## (110) NiIrSi surface (space group F-43m, #216), 11.5 Å thick film
PBEsol results
surface energy: 2.32 J m-2

## TaSc4P5 (space group Immm, #71)
vdW-DF2 results
near-Fermi-level density of states (DOS, window half-width ≈ 0.4 eV): 0.334 states/eV per atom

## CuMnAs (space group P4/nmm), Mg substituting for Mn, 1 in 8
PBEsol results
length of lattice vector a: 3.640 Å
c-axis length: 6.339 Å
⟨d⟩ from the doped site to its 5 NNs: 2.658 Å
ΔV/V (per-atom volumes): 3.184 %

## (001) BaH4O2Br2 surface (space group C2/c, #15), 3.8 Å thick film
HSE12s results
calculated minimum direct band gap: 5.446 eV

## SnSSe (space group P63mc, #186), neutral Se(i) defect, 24-atom supercell, referenced to the pure elements
r2SCAN-L results
remark: doubtful: it includes the strain energy of another functional's geometry
E_form: 2.11 eV

## wurtz-stannite CdAg2SiS4, Cl(S) defect (site 1 of 3), 1 out of 16
TM results
remark: doubtful: it includes the strain energy of another functional's geometry
energy of substitution: 1.12 eV

## ordered Sn0.5Ge0.5S0.25Se1.75 (space group P3m1, #156), neutral S(Se) defect (site 4 of 7), 36-atom supercell, referenced to the pure elements
SCAN results
remark: doubtful: it includes the strain energy of another functional's geometry
E_form: -0.25 eV

## (100) In3Ir surface (space group Pnma, #62), 7.5 Å thick film
HSEsol results
remark: doubtful: it includes the strain energy of another functional's geometry
surface energy: 1.27 J m-2